* baddeleyite-type hafnia, substitutional Nb impurity at the Hf site, charge -1, spin 1, about C1 symmetry, nucleus: Hf with 7 O at 2.05 to 2.26 Å, 3.39 Å from the atom with the most spin: DD-PBE0 on HSE06 geometries (remark: hardly checked against measurements for such a metal; the isotropic part lacks core polarization) isotropic component of the ¹⁷⁷Hf hyperfine tensor 3.62 MHz, ¹⁷⁷Hf anisotropic hyperfine parameter b (A∥ = a + 2b) -0.09 MHz
* interstitial H in amorphous In-Ga-Zn oxide (In:Ga:Zn = 3:1:2), mean over sites: DD-PBE0 (remark: a learned potential made the glass; leaves out levels buried in the valence band, so may be too shallow) filled Kohn-Sham defect level of H relative to the conduction band minimum (CBM) in the -1 charge state -2.59 eV
* MoO2I2* → MoO2I* + I* on the Si-terminated tetragonal MoSi2(112) surface: r²SCAN+rVV10//rev-vdW-DF2 (remark: the same calculation in rev-vdW-DF2 missed its lab check; the surface itself rearranges; the barrier may be too low, as DFT didn't follow the whole path) forward activation barrier from the adsorbed reactant 0.21 eV
* gaseous Mo(O)H2, name: dihydridooxomolybdenum: PBE0-D3(BJ)//ωB97X-D3(BJ) (remark: the singlet is spin-contaminated, so the true gap is probably about twice this) singlet–triplet electronic energy gap (E_S − E_T) 0.34 eV
* MoCl5 adsorbed on CH3-terminated Si(111), with one CH3 on each top Si atom, associative (non-dissociative) adsorption at 0.87 nm⁻²: HSE06-D3//r²SCAN+rVV10 (remark: not checked against measurements; the program warned about an electronic state; the gap nearly closes, so it's sensitive to the cell and method) energy of adsorption, negative when adsorption is favorable -0.80 eV
* amorphous InGaZnO4, O atom (bonded to 3 In and 1 Zn; to 3 In without the defect; 2.58 Å from the defect) at an O vacancy (charge +2; the missing O was bonded to 1 In, 1 Ga and 2 Zn; nearest metals Zn at 1.9 Å, Ga at 2.1 Å, Zn at 2.5 Å, In at 3.0 Å and Ga at 3.1 Å): DFT-r2SCAN (remark: not checked against measurements; a learned potential made the glass; without the cell's charged background, about 0.2 eV higher per unit of positive charge; with the core hole its sign may differ) initial-state ΔBE(O 1s) vs. the O mean in the defect-free film 0.41 eV, initial-state O 1s core-level shift (CLS) from the same atom's binding energy in the pristine structure 0.70 eV
* gaseous MoCl2Br2, name: dibromodichloromolybdenum: ωB97X-D3(BJ) E_ZPE 0.120 eV, min. harmonic vib. freq. 66 1/cm, highest normal-mode frequency (harmonic) 453 1/cm
* the gas-phase reaction Al(CH3CH(CH2)CH3)Br2 → AlBr2 + CH3CH(CH2)CH3: ωB97M-V//PBE0-D3(BJ) in PySCF (remark: not checked against measurements) molar enthalpy of reaction at 298 K 337.5 kJ mol⁻¹